{"compound": "Al4As2O9", "space_group": "Pbam", "method": "DFT (r2SCAN)", "field gradient Vzz (As) [×10²¹ V/m²]": -26.3, "field gradient's asymmetry (As)": 0.04, "quadrupole coupling size (As) [MHz]": 198, "highest NQR line (As) [MHz]": 99.0}
{"compound": "monoclinic Ni2Mn3O8", "space_group": "C2/m", "method": "r²SCAN+U shifted to the HSE06 gap", "refractive index at long wavelengths": 2.46, "electronic permittivity": 6.05, "refractive index at 589 nm": 2.62, "birefringence at long wavelengths": 0.152, "birefringence at 589 nm": 0.177, "Abbe number": 11}
{"compound": "monoclinic La3Pt8Ga3", "space_group": "C2/m", "method": "DFT (r2SCAN)", "mean Bader charge (La) [e]": 1.70, "mean Bader charge (Pt) [e]": -0.89, "mean Bader charge (Ga) [e]": 0.66}
{"compound": "monoclinic UNb2O6", "space_group": "C2/m", "method": "r²SCAN+U", "energy of formation [eV/atom]": -3.12}